DFT results

Formula & Case & Functional & Remark & C_Q (e²qQ/h) of ¹⁷O [MHz] \\
\hline
amorphous InGaZnO4 of low density (4.75 g/cm³) & O atom (bonded to 1 In and 2 Ga; 2.56 Å from the defect) at interstitial H (charge -1; as H on metal; nearest metals In at 1.9 Å, Zn at 1.9 Å, In at 2.3 Å, Ga at 3.1 Å and In at 3.3 Å) & HSE06 on r²SCAN geometries & such values missed their lab check; a learned potential made the glass; usually not the lowest form at this charge; includes a lasting rearrangement of the glass & 5.45 \\